First-principles data

When BaIrRh$_{2}$In$_{4}$ (R$\bar{3}$m) is calculated with TM (remark: doubtful: it includes the strain energy of another functional's geometry), the energy of formation is -0.35 eV per atom.

We ran HSE06 on La$_{7}$YO$_{12}$ (Pm) and found that its energy of formation is -3.50 eV per atom.

When Y4Fe4InGa (C2/m) is calculated with r2SCAN+rVV10, the energy of formation is -0.01 eV per atom.

We ran PBEsol on Cs2PbO2 (P-1) and found that its energy of formation is -1.27 eV per atom.

We ran r2SCAN on TiNbO$_{4}$ (Pmma) and found that its energy of formation is -2.92 eV per atom.

When Cd$_{2}$SiGeP$_{4}$ (I$\bar{4}$) is calculated with MS1, the energy of formation is -0.16 eV per atom.

When LiCd$_{2}$La$_{3}$Pd$_{3}$ (Amm2) is calculated with OFR2 (remark: doubtful: it includes the strain energy of another functional's geometry), the energy of formation is -0.64 eV per atom.

We ran SG4 on ordered Sn$_{0.125}$Si$_{0.875}$C (Fmm2) (remark: doubtful: it includes the strain energy of another functional's geometry) and found that its energy of formation is -0.11 eV per atom.